Relaxed structures from a DFT study of these cases:
- an O vacancy with added H near the interface of amorphous HfO2 on amorphous InGaZnO4
- an O vacancy near the interface of amorphous HfO2 on amorphous InGaZnO4

They can include metastable forms and reference structures, such as a clean host or a free molecule. Learned potentials proposed many of the starting structures, and made any amorphous part.

A periodic cell (Ga20Hf40In20O159Zn20, charge +2), relaxed in r2SCAN:
259
Lattice="11 0 0 0 11 0 0 0 26.3517" pbc="T T T"
O 7.935 1.061 0.067
O 6.109 8.392 0.094
In 1.751 9.289 0.287
O 5.213 0.09 0.497
O 4.414 5.735 0.456
Ga 0.824 4.341 0.725
O 3.49 8.269 0.711
O 10.3 5.553 0.79
Zn 5.263 2.042 1.044
In 9.591 2.127 0.974
O 0.242 7.911 1.109
O 7.632 9.79 1.52
Zn 7.006 7.511 1.612
O 7.192 5.435 1.67
In 1.885 1.034 1.932
In 4.885 9.584 1.878
In 9.704 9.556 1.882
O 0.757 10.27 1.864
O 0.727 2.836 1.984
O 1.839 5.383 1.953
Zn 7.298 0.599 2.096
O 3.656 2.154 2.192
Ga 9.004 5.497 2.215
In 3.671 6.605 2.277
O 8.819 7.46 2.277
O 6.65 2.411 2.397
Ga 0.693 6.786 2.504
O 9.295 0.785 2.646
O 9.219 3.646 2.673
O 5.409 7.756 2.796
O 3.222 10.451 2.842
Zn 2.943 3.78 2.861
Zn 6.243 4.218 2.922
O 2.023 7.838 3.143
O 4.524 4.864 3.423
O 5.862 10.867 3.422
O 10.471 5.919 3.601
Ga 1.634 9.626 3.595
Zn 4.25 0.96 3.725
In 0.111 3.845 3.816
Zn 8.136 2.462 3.928
O 10.377 9.266 3.931
O 1.242 0.619 4.089
O 2.015 4.043 4.55
O 7.697 5.98 4.519
In 9.153 7.593 4.511
In 10.197 0.37 4.59
In 5.854 7.218 4.782
O 3.746 6.84 4.904
Ga 6.841 10.393 4.878
O 7.346 8.676 4.981
O 6.736 3.3 5.058
O 8.16 0.711 5.225
O 10.212 2.599 5.186
O 3.757 1.76 5.391
O 2.104 9.434 5.444
In 3.72 4.805 5.486
Ga 7.286 4.825 5.911
In 2.048 0.632 6.084
Zn 5.415 2.175 6.144
Ga 3.062 8.007 6.111
O 5.686 5.66 6.334
O 5.975 0.079 6.37
O 9.97 7.485 6.448
O 10.969 10.729 6.447
Zn 0.447 8.776 6.674
O 4.79 8.489 6.753
Ga 10.684 2.986 6.934
Ga 7.716 0.957 7.101
O 0.153 4.712 7.301
O 1.864 7.365 7.32
O 8.399 4.854 7.374
O 3.386 4.393 7.484
Ga 9.841 6.021 7.502
Ga 4.879 10.159 7.541
O 1.05 1.883 7.62
O 3.152 10.766 7.709
O 9.222 2.126 7.751
O 6.481 2.231 7.755
Zn 5.622 6.998 7.771
Zn 1.819 5.533 7.962
O 8.417 10.532 8.022
In 10.375 0.309 8.377
O 0.638 9.506 8.717
O 7.173 7.284 8.817
In 7.907 3.411 8.936
Ga 4.369 4.476 9.089
Zn 2.148 2.165 9.164
Ga 2.373 10.002 9.241
O 5.696 10.489 9.153
O 4.559 6.371 9.261
O 10.294 6.535 9.257
In 7.541 9.212 9.336
Zn 5.528 1.465 9.578
O 3.971 2.737 9.677
O 6.197 4.419 9.777
Ga 10.861 8.24 9.815
O 2.356 5.432 9.917
O 3.663 8.889 9.904
O 2.283 0.455 10.32
O 10.159 0.81 10.326
O 7.281 1.913 10.35
Ga 3.195 7.124 10.419
O 9.35 8.989 10.513
O 9.107 3.921 10.66
In 6.312 6.441 10.659
Ga 9.684 5.659 10.784
O 1.349 7.813 10.843
O 1.379 2.748 10.925
Ga 4.881 9.957 11.038
O 6.468 8.867 11.178
Ga 1.677 4.485 11.336
Zn 0.714 0.735 11.464
In 8.503 0.721 11.514
O 5.026 0.801 11.484
O 8.249 6.466 11.528
Zn 6.744 3.315 11.669
In 3.379 2.015 11.81
O 4.407 6.784 11.89
O 0.094 5.243 11.976
O 3.206 4.097 12.342
In 8.474 8.375 12.428
In 9.787 3.327 12.631
O 6.201 4.909 12.567
Ga 0.979 8.252 12.593
O 4.059 9.486 12.652
O 0.873 10.05 12.682
O 10.572 1.454 12.982
O 7.777 2.159 13.006
Ga 4.426 5.259 12.998
O 8.521 10.361 13.033
O 10.366 7.615 13.286
Zn 5.359 8.281 13.283
O 2.354 1.272 13.493
O 1.973 7.033 13.555
Zn 2.734 10.385 13.643
Zn 10.283 10.498 13.731
Zn 7.487 5.875 13.78
O 7.068 7.721 13.785
O 9.141 4.799 13.932
O 0.652 3.825 14.092
Hf 0.202 5.839 14.159
O 5.209 2.843 14.303
Hf 6.617 1.48 14.594
Hf 0.841 1.946 14.654
O 4.34 5.628 14.827
O 2.12 9.307 15.179
Hf 3.034 7.38 15.303
O 4.808 8.386 15.275
O 10.916 0.001 15.495
O 5.083 0.249 15.524
O 9.869 2.364 15.57
O 1.645 5.892 15.712
Hf 5.458 4.142 15.811
O 7.138 5.46 15.783
O 7.624 10.983 15.775
O 7.253 2.837 15.887
O 10.12 6.005 15.871
Hf 9.004 4.215 16.017
O 2.012 1.81 16.298
Hf 6.015 9.37 16.471
Hf 9.207 0.821 16.651
O 7.671 8.212 16.842
Hf 1.046 9.738 16.838
O 4.167 3.101 16.941
Hf 4.002 0.875 17.091
O 2.419 7.866 17.245
O 10.758 8.206 17.247
O 0.016 4.102 17.298
Hf 0.533 6.267 17.356
Hf 7.038 6.324 17.703
Hf 1.865 3.224 17.78
O 8.561 4.753 17.846
O 5.361 7.564 17.878
O 4.768 10.006 17.919
O 10.353 10.618 17.891
O 5.79 4.727 17.985
O 2.338 10.708 18.051
O 5.7 1.333 18.173
O 9.167 1.954 18.324
Hf 9.026 8.811 18.259
O 2.077 5.16 18.496
O 7.906 10.509 18.609
O 3.26 2.083 18.81
Hf 3.659 8.308 18.847
Hf 5.159 3.117 19.034
O 0.732 2.277 19.087
Hf 10.013 3.749 19.156
O 10.654 6.041 19.241
O 8.203 7.179 19.174
Hf 9.77 0.518 19.75
O 1.554 7.989 19.682
Hf 6.456 0.421 19.961
Hf 2.625 0.639 20.051
O 9.848 9.164 20.087
O 6.838 2.505 20.174
O 3.827 6.761 20.168
O 8.622 4.665 20.34
Hf 1.572 6 20.321
O 3.437 9.751 20.426
O 0.664 0.072 20.633
O 4.645 1.183 20.621
O 9.732 2.308 20.817
O 4.412 3.882 20.755
O 0.454 4.28 20.809
Hf 9.29 6.472 20.859
O 8.216 0.27 21.059
Hf 0.602 9.059 21.165
O 6.092 9.884 21.428
O 2.349 2.054 21.521
Hf 7.679 3.547 21.748
O 0.125 7.046 21.724
Hf 4.491 5.667 21.808
O 8.059 7.741 21.849
Hf 0.457 2.546 21.868
O 6.49 5.239 22.053
O 2.413 5.837 22.149
Hf 4.243 9.323 22.333
Hf 4.227 2.341 22.391
Hf 8.007 9.697 22.394
O 2.157 8.706 22.523
O 8.883 5.401 22.744
O 10.124 9.497 22.663
O 5.057 7.432 22.85
O 4.024 0.226 22.901
O 6.248 2.487 22.907
O 8.815 2.829 23.31
O 4.114 4.254 23.273
O 0.564 0.897 23.455
Hf 7.243 6.68 23.458
Hf 1.528 7.013 23.52
O 0.485 3.507 23.589
O 8.526 0.061 24.039
O 7.213 8.736 24.049
O 3.314 2.106 24.37
Hf 9.677 4.43 24.41
Hf 10.433 10.469 24.434
O 4.016 9.263 24.538
O 6.13 0.345 24.593
Hf 7.388 1.988 24.594
O 0.068 6.065 24.568
O 2.966 6.39 24.728
O 5.853 5.881 24.797
O 0.648 8.658 24.906
Hf 4.143 0.252 24.973
Hf 1.214 2.056 25.007
O 8.507 6.352 25.106
Hf 3.967 4.354 25.263
Hf 4.598 7.444 25.4
O 8.171 3.661 25.585
O 5.535 3.125 25.804
Hf 7.29 10.025 25.776
O 10.709 3.288 25.926
Hf 10.133 7.288 25.864
O 9.302 9.242 25.906
O 10.851 0.778 25.976
O 2.23 3.709 26.036
O 2.402 0.359 26.151
Zn 6.771 4.847 26.235

A periodic cell (Ga20Hf40In20O159Zn20), relaxed in r2SCAN:
259
Lattice="11 0 0 0 11 0 0 0 26.3517" pbc="T T T"
O 7.92 1.015 0.03
In 1.764 9.247 0.26
O 5.178 0.058 0.443
O 4.37 5.697 0.413
O 10.264 5.383 0.713
O 3.512 8.251 0.691
Ga 0.809 4.272 0.754
In 9.554 2.101 0.973
O 0.503 7.671 0.972
Zn 5.192 1.998 1.066
Zn 6.966 7.442 1.522
O 7.501 9.773 1.53
O 8.913 7.418 1.584
O 7.152 5.399 1.687
In 1.816 0.974 1.937
In 4.911 9.556 1.854
In 9.607 9.594 1.875
O 0.719 10.139 1.862
O 0.637 2.741 1.958
O 1.787 5.276 2.05
Zn 7.258 0.599 2.125
Ga 8.984 5.462 2.121
O 3.589 2.122 2.217
In 3.645 6.545 2.229
O 6.638 2.405 2.321
Ga 0.707 6.763 2.545
O 9.272 0.728 2.619
O 9.195 3.623 2.644
O 5.393 7.71 2.754
O 3.21 10.415 2.786
Zn 2.975 3.734 3.026
Zn 6.202 4.168 2.977
O 2.039 7.788 3.207
O 4.502 4.91 3.424
O 5.812 10.857 3.421
O 10.323 6.002 3.527
Ga 1.706 9.588 3.61
Zn 4.185 0.908 3.74
In 0.071 3.844 3.79
O 10.145 9.192 3.903
Zn 8.19 2.452 3.957
O 1.189 0.513 4.076
O 7.63 6.02 4.457
In 10.16 0.288 4.622
O 1.933 3.984 4.643
In 9.083 7.57 4.69
In 5.72 7.159 4.764
Ga 6.788 10.366 4.878
O 6.729 3.316 4.956
O 7.235 8.632 4.985
O 10.135 2.59 5.149
O 3.635 6.736 5.057
O 8.13 0.673 5.199
O 3.672 1.694 5.402
O 2.12 9.427 5.466
In 3.62 4.711 5.702
Ga 7.248 4.836 5.843
In 1.994 0.592 6.129
Zn 5.356 2.23 6.056
Ga 3.003 7.985 6.199
O 5.938 0.098 6.352
O 5.642 5.599 6.377
O 10.969 10.707 6.508
O 9.929 7.521 6.574
O 4.746 8.478 6.771
Ga 10.575 3.063 6.904
Zn 0.396 8.799 6.875
Ga 7.699 0.967 7.079
O 0.117 4.771 7.323
O 8.36 4.883 7.291
O 1.818 7.483 7.49
Ga 4.855 10.156 7.521
O 0.954 1.936 7.604
Ga 9.784 6.045 7.626
O 9.163 2.128 7.711
O 6.431 2.273 7.657
O 3.135 4.43 7.808
Zn 5.616 6.992 7.756
O 3.145 10.812 7.815
O 8.476 10.564 7.996
Zn 1.665 5.708 8.225
In 10.38 0.422 8.45
O 7.279 7.279 8.689
Zn 2.167 2.805 8.784
In 7.743 3.485 8.839
O 0.621 9.586 8.889
O 5.775 10.409 9.078
O 4.591 6.44 9.325
O 10.463 6.644 9.319
In 7.641 9.214 9.276
Ga 2.388 10.057 9.34
Ga 4.261 4.566 9.433
Zn 5.519 1.401 9.453
O 3.975 2.675 9.564
O 9.406 4.064 9.903
O 3.685 8.892 9.955
O 6.169 4.487 10.144
Ga 10.998 8.29 10.071
O 7.194 1.952 10.211
O 2.426 5.546 10.209
O 10.036 0.87 10.461
In 6.399 6.637 10.553
O 9.35 8.92 10.561
O 2.091 0.262 10.651
O 1.391 2.927 10.711
Ga 9.665 5.668 10.712
Ga 3.237 7.207 10.66
Ga 4.972 9.871 11.007
O 6.524 8.78 11.096
O 1.449 7.991 11.214
O 5.045 0.681 11.326
In 10.322 2.83 11.411
In 3.293 1.812 11.475
Zn 0.466 0.054 11.618
In 8.117 0.759 11.579
O 8.205 6.307 11.588
Zn 6.957 3.476 11.732
Ga 1.819 4.487 11.662
O 10.981 5.026 11.846
O 3.596 3.93 12.036
O 4.642 6.684 12.006
O 8.501 2.624 12.429
In 8.743 8.498 12.551
O 4.214 9.36 12.676
O 10.951 9.752 12.88
O 10.922 1.436 12.995
Ga 4.561 5.108 12.992
Ga 0.998 8.246 13.087
O 8.259 10.464 13.089
O 10.374 7.282 13.27
Zn 5.557 8.215 13.333
O 6.207 4.311 13.416
O 2.826 1.266 13.46
O 1.985 6.534 13.549
O 1.333 3.904 13.603
Zn 7.628 5.84 13.616
O 7.274 7.682 13.768
Hf 0.081 5.549 13.94
Zn 3.507 10.522 13.912
O 9.193 4.804 13.995
Zn 9.882 10.988 14.122
Hf 1.237 2.066 14.323
O 4.363 5.427 14.812
O 1.788 8.653 14.803
Hf 3.075 7.025 15.253
O 4.779 8.122 15.25
O 0.629 0.17 15.447
O 10.378 2.721 15.5
Hf 5.74 4.088 15.643
O 7.213 5.543 15.834
O 3.348 10.504 15.798
O 9.079 0.307 15.89
O 7.373 2.843 15.86
Hf 9.059 4.175 15.88
O 10.568 5.753 15.925
O 5.987 10.959 16.115
O 4.35 2.752 16.204
O 2.172 5.46 16.217
O 1.804 2.163 16.352
Hf 1.437 9.687 16.552
Hf 5.79 8.983 16.707
Hf 7.576 1.042 16.819
O 7.613 8.188 16.847
Hf 4.121 0.827 17.042
Hf 10.898 1.42 16.987
O 10.868 8.205 17.12
O 2.546 7.894 17.192
Hf 2.382 3.79 17.364
Hf 0.716 6.373 17.48
O 0.418 4.052 17.7
Hf 7.121 6.224 17.74
O 5.732 4.559 17.818
O 8.686 4.755 17.785
O 10.608 10.581 17.924
O 5.321 7.406 17.997
O 2.387 10.879 18.029
O 9.162 1.99 18.114
Hf 9.18 8.906 18.054
O 5.877 1.43 18.171
O 4.887 9.967 18.369
O 7.905 10.605 18.47
O 3.356 2.374 18.578
O 2.37 5.354 18.79
O 0.551 1.8 18.987
O 8.327 7.254 19.062
Hf 3.62 8.362 19.058
Hf 5.241 3.127 19.222
Hf 10.007 3.758 19.177
O 10.664 6.018 19.233
Hf 9.81 0.477 19.681
O 1.617 7.847 19.68
Hf 2.407 0.853 19.866
Hf 6.357 0.283 19.974
O 9.916 9.184 19.952
O 6.855 2.48 20.253
O 8.539 4.727 20.287
O 4.565 1.291 20.49
Hf 1.4 5.832 20.461
O 3.008 9.915 20.484
O 4.226 7.45 20.694
O 0.571 0.145 20.807
O 9.633 2.299 20.763
O 0.384 4.124 20.779
O 4.437 4.057 20.774
Hf 9.231 6.542 20.819
O 8.157 0.168 20.958
Hf 0.708 9.091 21.096
O 5.986 9.865 21.419
O 2.272 2.18 21.464
O 0.064 7.06 21.711
Hf 7.703 3.581 21.79
O 7.984 7.735 21.811
Hf 0.331 2.371 21.959
Hf 4.515 5.757 21.964
O 6.482 5.274 22.093
O 2.423 5.925 22.147
Hf 4.129 9.254 22.297
Hf 4.163 2.325 22.388
Hf 8.026 9.691 22.381
O 2.079 8.691 22.57
O 10.106 9.501 22.592
O 8.882 5.365 22.726
O 4.021 0.223 22.836
O 6.218 2.516 22.898
O 5.073 7.451 23.137
O 8.838 2.794 23.299
O 4.066 4.245 23.289
O 0.561 0.856 23.466
Hf 7.259 6.672 23.525
O 0.477 3.472 23.573
Hf 1.421 7.026 23.595
O 8.526 0.065 23.991
O 7.335 8.716 24.059
O 3.279 2.075 24.325
Hf 10.413 10.412 24.434
O 6.118 0.298 24.537
Hf 9.672 4.432 24.466
O 3.921 9.266 24.501
Hf 7.381 1.943 24.567
O 10.993 6.063 24.611
O 2.893 6.381 24.727
O 5.853 5.796 24.812
Hf 4.123 0.226 24.931
O 0.594 8.655 24.887
Hf 1.197 2.007 25.037
O 8.479 6.264 25.111
Hf 3.943 4.306 25.283
Hf 4.572 7.406 25.347
O 8.13 3.607 25.571
O 5.478 3.057 25.8
Hf 7.257 10.015 25.771
O 10.688 3.199 25.889
O 9.295 9.289 25.941
O 10.839 0.706 25.964
O 2.205 3.656 26.047
Hf 10.025 7.28 26.021
O 2.383 0.352 26.131
Zn 6.727 4.758 26.268
O 6.093 8.357 26.347

A periodic cell (Ga20Hf40In20O159Zn20, charge +2), relaxed in r2SCAN:
259
Lattice="11 0 0 0 11 0 0 0 26.3517" pbc="T T T"
O 6.06 8.369 0.037
O 7.89 0.999 0.06
In 1.749 9.265 0.262
O 5.171 0.068 0.461
O 4.362 5.693 0.458
O 3.482 8.252 0.719
Ga 0.838 4.29 0.761
O 10.318 5.429 0.791
In 9.525 2.128 0.936
O 0.424 7.769 1.034
Zn 5.201 1.999 1.054
Zn 6.948 7.431 1.529
O 8.883 7.399 1.645
O 7.513 9.758 1.556
O 7.136 5.379 1.715
In 4.907 9.552 1.848
In 1.829 1 1.92
In 9.623 9.596 1.865
O 0.73 10.183 1.894
O 0.692 2.791 2.007
Zn 7.253 0.591 2.096
O 1.794 5.314 2.072
Ga 8.975 5.468 2.137
O 3.605 2.139 2.22
In 3.626 6.562 2.25
O 6.625 2.399 2.355
Ga 0.677 6.781 2.545
O 9.27 0.771 2.624
O 9.2 3.635 2.653
O 5.376 7.704 2.775
O 3.225 10.443 2.791
Zn 2.935 3.737 2.994
Zn 6.164 4.166 2.972
O 2.009 7.803 3.228
O 5.815 10.859 3.427
O 4.472 4.877 3.509
O 10.328 5.997 3.57
Ga 1.726 9.615 3.595
Zn 4.204 0.934 3.729
In 0.063 3.861 3.794
Zn 8.164 2.434 3.904
O 10.123 9.215 3.908
O 1.21 0.558 4.092
O 7.616 6.028 4.497
In 10.178 0.314 4.607
O 1.932 4.002 4.647
In 9.083 7.576 4.674
In 5.732 7.173 4.774
Ga 6.813 10.368 4.861
O 6.727 3.298 4.966
O 3.645 6.793 5.024
O 7.241 8.633 4.993
O 8.148 0.673 5.202
O 10.15 2.611 5.156
O 3.706 1.77 5.392
O 2.168 9.481 5.446
In 3.57 4.795 5.663
Ga 7.227 4.819 5.851
Zn 5.419 2.151 6.042
In 2.021 0.612 6.114
Ga 3.008 8.029 6.179
O 5.951 0.086 6.337
O 5.596 5.561 6.36
O 10.987 10.71 6.496
O 9.918 7.512 6.561
O 4.764 8.466 6.76
Ga 10.587 3.063 6.908
Zn 0.377 8.796 6.871
Ga 7.735 0.953 7.083
O 0.117 4.775 7.311
O 8.351 4.872 7.284
O 1.81 7.47 7.426
Ga 4.878 10.143 7.515
O 0.984 1.943 7.574
O 6.464 2.258 7.65
Ga 9.774 6.04 7.622
O 9.19 2.113 7.711
O 3.157 4.443 7.729
Zn 5.613 6.969 7.747
O 3.167 10.809 7.787
O 8.501 10.544 7.985
Zn 1.665 5.708 8.212
In 10.404 0.407 8.445
O 7.274 7.268 8.662
Zn 2.175 2.791 8.779
In 7.764 3.466 8.851
O 0.638 9.57 8.863
O 5.801 10.411 9.056
O 4.593 6.431 9.306
O 10.465 6.649 9.299
In 7.648 9.2 9.262
Ga 2.401 10.06 9.321
Ga 4.266 4.567 9.417
Zn 5.527 1.399 9.453
O 3.982 2.691 9.521
O 9.439 4.069 9.864
O 3.694 8.891 9.927
O 6.184 4.481 10.104
Ga 0.006 8.291 10.066
O 7.204 1.935 10.212
O 2.424 5.542 10.156
O 10.064 0.878 10.439
In 6.401 6.632 10.547
O 9.358 8.923 10.539
O 2.075 0.297 10.587
Ga 3.238 7.205 10.645
O 1.408 2.946 10.68
Ga 9.671 5.668 10.699
Ga 4.976 9.864 11.002
O 6.529 8.778 11.064
O 1.463 7.983 11.191
O 5.009 0.679 11.28
In 10.354 2.844 11.399
In 3.282 1.825 11.463
Zn 0.49 0.056 11.618
In 8.172 0.779 11.583
Ga 1.826 4.505 11.65
O 8.209 6.304 11.562
Zn 6.963 3.491 11.733
O 10.99 5.029 11.824
O 3.609 3.951 11.983
O 4.636 6.683 11.973
O 8.528 2.656 12.396
In 8.755 8.49 12.538
O 4.221 9.365 12.665
O 10.968 9.738 12.854
O 10.922 1.43 12.975
Ga 4.559 5.114 12.985
Ga 1.01 8.23 13.081
O 8.279 10.46 13.066
O 10.381 7.269 13.242
O 2.812 1.257 13.431
O 6.209 4.323 13.383
Zn 5.549 8.22 13.351
O 1.997 6.521 13.523
O 1.335 3.895 13.568
Zn 7.627 5.838 13.641
O 7.273 7.681 13.735
Hf 0.08 5.539 13.939
Zn 3.505 10.52 13.913
O 9.197 4.8 13.988
Zn 9.899 10.967 14.129
Hf 1.23 2.063 14.32
O 4.361 5.415 14.799
O 1.784 8.632 14.799
O 4.778 8.11 15.248
Hf 3.073 7.013 15.256
O 0.624 0.162 15.435
O 10.382 2.718 15.486
Hf 5.735 4.076 15.656
O 7.215 5.537 15.826
O 3.343 10.496 15.793
O 9.076 0.305 15.884
O 7.373 2.839 15.854
Hf 9.06 4.173 15.883
O 10.568 5.753 15.917
O 5.983 10.948 16.121
O 4.355 2.726 16.189
O 2.166 5.447 16.214
O 1.798 2.159 16.344
Hf 1.433 9.679 16.552
Hf 5.784 8.975 16.717
Hf 7.573 1.036 16.82
O 7.606 8.181 16.847
Hf 4.124 0.819 17.039
Hf 10.892 1.415 16.985
O 10.864 8.2 17.12
O 2.541 7.885 17.192
Hf 2.36 3.781 17.375
Hf 0.711 6.371 17.483
O 0.399 4.048 17.699
Hf 7.117 6.221 17.737
O 5.724 4.546 17.805
O 8.676 4.751 17.79
O 10.606 10.577 17.923
O 5.311 7.396 18.001
O 2.387 10.865 18.028
O 9.16 1.988 18.112
Hf 9.176 8.9 18.057
O 5.877 1.424 18.176
O 4.889 9.958 18.385
O 7.909 10.601 18.473
O 3.354 2.366 18.573
O 2.356 5.349 18.794
O 0.553 1.794 18.986
O 8.315 7.252 19.067
Hf 3.615 8.355 19.064
Hf 5.235 3.117 19.223
Hf 9.994 3.757 19.185
O 10.657 6.015 19.241
Hf 9.8 0.47 19.682
O 1.615 7.84 19.689
Hf 2.402 0.846 19.861
Hf 6.347 0.269 19.977
O 9.919 9.169 19.957
O 6.848 2.475 20.263
O 8.538 4.731 20.309
O 4.559 1.285 20.494
Hf 1.388 5.826 20.468
O 2.992 9.909 20.497
O 4.222 7.456 20.712
O 0.561 0.147 20.817
O 9.626 2.288 20.769
O 0.379 4.113 20.786
O 4.439 4.052 20.782
Hf 9.221 6.555 20.821
O 8.15 0.151 20.964
Hf 0.708 9.088 21.1
O 5.976 9.862 21.44
O 2.27 2.175 21.463
O 0.057 7.059 21.724
Hf 7.681 3.579 21.793
O 7.969 7.735 21.832
Hf 0.332 2.353 21.944
Hf 4.506 5.754 21.964
O 6.472 5.269 22.119
O 2.415 5.919 22.159
Hf 4.119 9.246 22.302
Hf 4.154 2.322 22.389
Hf 8.009 9.691 22.398
O 2.068 8.685 22.59
O 10.091 9.505 22.61
O 4.008 0.218 22.848
O 8.873 5.379 22.755
O 6.201 2.506 22.916
O 5.065 7.441 23.161
O 8.797 2.804 23.321
O 4.062 4.246 23.302
O 0.563 0.849 23.481
Hf 7.251 6.664 23.539
O 0.452 3.455 23.578
Hf 1.414 7.018 23.597
O 8.514 0.063 24.02
O 7.337 8.7 24.093
O 3.279 2.077 24.341
Hf 10.407 10.418 24.436
Hf 9.67 4.416 24.454
O 3.903 9.26 24.525
O 6.109 0.281 24.55
Hf 7.35 1.941 24.585
O 10.98 6.06 24.635
O 5.84 5.789 24.846
O 2.88 6.376 24.754
Hf 4.116 0.222 24.932
O 0.58 8.648 24.91
Hf 1.196 2.023 25.036
O 8.455 6.23 25.166
Hf 3.968 4.306 25.293
Hf 4.552 7.403 25.36
O 8.188 3.558 25.65
O 5.516 3.051 25.797
Hf 7.254 10.003 25.784
O 10.723 3.24 25.923
O 10.821 0.737 25.979
Hf 10.016 7.27 26.029
O 9.292 9.286 25.97
O 2.374 0.356 26.149
O 2.236 3.652 26.076
Zn 6.782 4.769 26.26
